Calculated properties

| Crystal | Case | Functional | Remark | Mean reaction energy (from zero up to this coverage) [eV] | Mean reaction energy (from 4.0 per nm² up to this coverage) [eV] |
|---|---|---|---|---|---|
| β-Si3N4(0001) with 6.0 OH and 6.0 NH per nm², after replacing 6.0 OH per nm² by F | reaction OH(surface) + HF(g) → F(surface) + H2O(g), 1.50 nm² cell | r2SCAN+rVV10 | not checked against measurements; the starting surface has a lower form | -0.39 | -0.37 |